Simulation summary

theta-Al2O3 in C2/m, Mg on Al's site next to N on O's site, charge +1, spin 1/2, on the O site with 3 Al at a mean 1.83 Å and the Al site with 6 O at a mean 1.93 Å, about C1 symmetry
functional: r2SCAN on HSE06 geometries
total spin population on the Al atoms: 0.00 electrons
total spin population on the Mg atoms: 0.01 electrons
total spin population on the N atoms: 0.71 electrons
total spin population on the O atoms: 0.28 electrons

aluminum nitride (AlN), Pd replacing Al, -1 charge state, spin-1, near-Cs symmetry
functional: DD-PBE0 on HSE06 geometries
total spin population on the Al atoms: 0.07 electrons
total spin population on the N atoms: 0.77 electrons
total spin population on the Pd atoms: 1.16 electrons